{"formula": "Sr4CeTh3P8", "sg": "R-3m", "xc": "r2SCAN+rVV10 shifted to the HSE06 gap", "refractive index at 589 nm (E ⊥ c)": 3.25, "refractive index along the c axis at 589 nm": 3.08}
{"formula": "protoenstatite (MgSiO3)", "xc": "r2SCAN", "G-modulus [GPa]": 69.5, "Young's modulus E [GPa]": 174, "Poisson's ratio σ": 0.25, "ρ [g/cm³]": 3.10, "inverse volume compressibility [GPa]": 115, "A_U": 0.30, "measured": "shear modulus = 63 GPa (protoenstatite, 298 K, isotropic average), density = 3.1 g/cm³ (protoenstatite, theoretical density), bulk modulus = 112 GPa (protoenstatite, 298 K, adiabatic); MgSiO3 (orthorhombic): Poisson's ratio = 0.216 (single crystal, 298 K, Hill average from single-crystal elastic constants, Brillouin scattering); MgSiO3 (phase not stated): Young's modulus = 90 GPa (ceramic)"}
{"formula": "hexagonal YMnC2", "sg": "P63/mmc", "xc": "r2SCAN", "plasma energy [eV]": 3.13, "root mean square (RMS) electron velocity on the Fermi surface [×10⁵ m/s]": 4.36, "electrical resistivity times electron MFP [×10⁻¹⁶ Ω m²]": 22.8, "plasma frequency along the direction where it is lowest [eV]": 2.36, "ħω_p (max) [eV]": 3.46, "ρλ product along the best axis [×10⁻¹⁶ Ω m²]": 18.2}
{"formula": "monoclinic MgInSi", "sg": "P21/m", "xc": "r2SCAN", "density of states at the Fermi energy [per eV per atom]": 0.26}
{"formula": "hexagonal Mg3N2", "sg": "P63/mmc", "xc": "r2SCAN", "minimum Mg–N interatomic distance [Å]": 2.00}
{"formula": "tetragonal CuAg2Au", "sg": "I4/mmm", "xc": "r2SCAN", "mean atoms-in-molecules (AIM) charge on Cu [e]": 0.27, "mean atoms-in-molecules (AIM) charge on Ag [e]": 0.09, "mean atoms-in-molecules (AIM) charge on Au [e]": -0.45}
{"formula": "tetragonal Ta2NbMo5", "sg": "I4/mmm", "xc": "r2SCAN", "average volume of tantalum atoms by Bader partitioning [Å³]": 15.4, "average volume of niobium atoms by Bader partitioning [Å³]": 14.4, "average volume of molybdenum atoms by Bader partitioning [Å³]": 17.2}
{"formula": "Mg2Pd4Sn3", "sg": "C2/m", "xc": "r2SCAN", "mean atoms-in-molecules (AIM) charge on Mg [e]": 1.61, "mean atoms-in-molecules (AIM) charge on Pd [e]": -1.02, "mean atoms-in-molecules (AIM) charge on Sn [e]": 0.29}
{"formula": "LaYAu", "sg": "Amm2", "xc": "r2SCAN", "plasma energy [eV]": 2.66, "root mean square (RMS) electron velocity on the Fermi surface [×10⁵ m/s]": 3.19, "electrical resistivity times electron MFP [×10⁻¹⁶ Ω m²]": 23.4, "plasma frequency along the direction where it is lowest [eV]": 2.61, "ħω_p (max) [eV]": 2.71, "ρλ product along the best axis [×10⁻¹⁶ Ω m²]": 22.4}
{"formula": "W2Ir5Pd", "sg": "Amm2", "xc": "r2SCAN", "nearest-neighbour spacing d(Ir–Ir) [Å]": 2.70, "minimum W–Ir interatomic distance [Å]": 2.70, "minimum W–Pd interatomic distance [Å]": 2.72}
{"formula": "NaTmMo2O8", "sg": "I-4", "xc": "r2SCAN", "remark": "4f levels left out", "computed minimum direct energy gap [eV]": 3.49}
{"formula": "monoclinic Na2MnNpSe4", "sg": "P2/m", "xc": "r2SCAN", "mean atoms-in-molecules (AIM) charge on Na [e]": 0.86, "mean atoms-in-molecules (AIM) charge on Mn [e]": 1.20, "mean atoms-in-molecules (AIM) charge on Np [e]": 1.91, "mean atoms-in-molecules (AIM) charge on Se [e]": -1.21}
{"formula": "C8H6Cl2O2", "sg": "P-1", "xc": "r2SCAN+rVV10", "G-modulus [GPa]": 7.3, "Young's modulus E [GPa]": 18.5, "Poisson's ratio σ": 0.27, "ρ [g/cm³]": 1.74, "inverse volume compressibility [GPa]": 13.0, "A_U": 1.7}
{"formula": "Cd2NiTeO6", "sg": "P21/c", "xc": "r2SCAN+U", "effective mass of holes in the b direction [m0]": 2.3, "effective mass of holes at 4° to the a-axis [m0]": 2.4, "hole effective mass at 4° from the normal to the ab plane [m0]": 7.7}
{"formula": "C10H10N4O6", "sg": "Fdd2", "xc": "r2SCAN+rVV10", "energy above the ground-state hull [meV atom⁻¹]": 453, "cohesive energy (E_coh) [eV per atom]": 4.75, "ρ [g/cm³]": 1.69}
{"formula": "Cu2Cr3NbS8", "sg": "Pmna", "xc": "r2SCAN", "volume per atom [Å³/atom]": 17.5}
{"formula": "Y2ScAgC", "sg": "P4/mmm", "xc": "r2SCAN", "interband contribution to ε_2 at 3 eV": 11, "interband contribution to ε_2 at 5 eV": 6.0}
{"formula": "cubic perovskite CsVF3", "xc": "r2SCAN+U", "volume per atom [Å³/atom]": 15.7}
{"formula": "tetragonal NaGdTiO4", "sg": "P4/nmm", "xc": "r2SCAN shifted to the HSE06 gap", "photon energy at which the direct absorption coefficient reaches 1 μm⁻¹ [eV]": 4.59, "computed absorption onset relative to the band gap [eV]": 0.35, "photon energy at which the direct absorption coefficient reaches 10 μm⁻¹ [eV]": 5.67, "linear absorption coefficient (direct transitions, 589 nm) [per μm]": 0.00, "photovoltaic efficiency limit of a 0.5 μm film from direct optical transitions [%]": 0.0}
{"formula": "rhombohedral Ni2Cu6Au", "sg": "R-3m", "xc": "r2SCAN", "resistivity–mean free path product along the worst axis [×10⁻¹⁶ Ω m²]": 12.3}
{"formula": "tetragonal RhPd3In4", "sg": "P4/mmm", "xc": "r2SCAN", "volume per atom [Å³/atom]": 17.2}
{"formula": "BaNiGa6", "sg": "P4/mmm", "xc": "r2SCAN", "average volume of barium atoms by Bader partitioning [Å³]": 24.8, "average volume of nickel atoms by Bader partitioning [Å³]": 15.3, "average volume of gallium atoms by Bader partitioning [Å³]": 18.8}
{"formula": "tetragonal HfPt7Si2", "sg": "I4/mmm", "xc": "r2SCAN", "n(Hf 5d) per atom summed over filled states": 2.9, "occupied Hf 5d band centre relative to E_F [eV]": -4.07, "n(Pt 5d) per atom summed over filled states": 9.0, "occupied Pt 5d band centre relative to E_F [eV]": -4.09, "n(Si 3p) per atom summed over filled states": 2.8, "occupied Si 3p band centre relative to E_F [eV]": -5.55}
{"formula": "monoclinic ErO(OH)", "xc": "r2SCAN shifted to the HSE06 gap", "n(589 nm, E ⊥ ab)": 1.82, "n (E ∥ b, λ = 589 nm)": 1.87, "index of refraction along a at a wavelength of 589 nm": 1.87}